[DFT-r2SCAN] Pd₄Rh₄Ge in I4/mmm: cell volume per atom = 14.3 Å^3/atom
[DFT-r2SCAN] Au₅Ca in F-43m: cell volume per atom = 19.7 Å^3/atom
[r2SCAN+rVV10] Ga₂InP₃ in Imm2: cell volume per atom = 21.8 Å^3/atom
[DFT-r2SCAN] Zr₂ScN₃ in I4/mmm: cell volume per atom = 11.8 Å^3/atom
[DFT-r2SCAN] Al₄PtNi₃ in P4/mmm: cell volume per atom = 12.4 Å^3/atom
[r2SCAN+rVV10] CrSiS₃ in C2/m: cell volume per atom = 18.9 Å^3/atom
[r2SCAN+rVV10] ordered InSe₀.₂₅S₀.₇₅ in P6₃/mmc: cell volume per atom = 27.3 Å^3/atom
[DFT-r2SCAN] Sr₂Cs₂SbAsO₆ in P3: cell volume per atom = 21.8 Å^3/atom
[DFT-PBEsol] AlCr₆Si₂B₆ in Cmmm: cell volume per atom = 8.9 Å^3/atom
[r2SCAN+rVV10] NaSbTeO₆ in P321: cell volume per atom = 12.0 Å^3/atom
[DFT-HSE06] Mg4ZrN4 in P-1: cell volume per atom = 12.7 Å^3/atom
[DFT-r2SCAN] AuBe₄Cu₉Si₄B₂S₂₀ in I-4: cell volume per atom = 16.3 Å^3/atom
[DFT-HSE06] BiSb₃O₆ in P2₁3: cell volume per atom = 22.1 Å^3/atom
[DFT-HSE06] ZnLaSiH in P3m1: cell volume per atom = 17.0 Å^3/atom
[DFT-r2SCAN] IrPd2Ag in R-3m: cell volume per atom = 15.2 Å^3/atom
[DFT-r2SCAN] HgNb6S8 in P-3: cell volume per atom = 18.4 Å^3/atom